First-principles data

crystal  case  method  remark  result
Ni substituting for Al at the Σ5 (210)[001] symmetric tilt grain boundary in CsCl-type NiAl  one antisite atom per 0.73 nm²  RPBE  not checked against measurements  energy of the solute at its most stable segregation site minus that on a substitutional site in bulk NiAl -0.31 eV
Si-N bond breaking in silicon nitride (modeled by the cluster Si(NHSiH3)2(OH)-NHSiH3) by H2O with assistance from 1,2-ethanediamine in aqueous solution  3 further explicit waters, etchant at 1 mol/L, an alternative to the lowest path found, associative path  ωB97M-V/C-PCM//B3LYP-D4  this method missed its lab check; ωB97M-V's Si-N barriers are far below those from measured etch rates  Gibbs energy of activation at 25 °C taken as the largest increase from the reactants or any preceding minimum 67.8 kJ/mol